Calculated properties

| crystal | case | functional | remark | electric quadrupole coupling constant C_Q of the O-17 nucleus [MHz] |
|---|---|---|---|---|
| low-density amorphous structure of InGaZnO4 at 4.75 grams per cubic centimetre | O atom (bonded to 1 In, 1 Ga and 1 Zn; 3.45 Å from the defect) at an O vacancy (charge 0; the missing O was bonded to 1 In, 1 Ga and 2 Zn; nearest metals Zn at 2.1 Å, Ga at 2.2 Å, In at 2.3 Å, Zn at 2.4 Å and Zn at 3.0 Å) | HSE06 on r2SCAN geometries | such values missed their lab check; a learned potential made the glass | 2.97 |